As measured, Pt (Fm-3m) has a plasma energy of 5.1 eV. Within SCAN, Pt [Fm-3m] is found to have a directionally averaged bare plasma frequency of 9.326 eV and a (ρλ)_avg over directions of 3.453 10⁻¹⁶ Ω m².
Experiment gives Pd (Fm-3m) a plasma energy of 5.67 eV (from infrared Drude fit, optical). Pd [Fm-3m, No. 225] was studied in PW91, where its directionally averaged bare plasma frequency equals 7.017 eV and its (ρλ)_avg over directions equals 4.357 10⁻¹⁶ Ω m².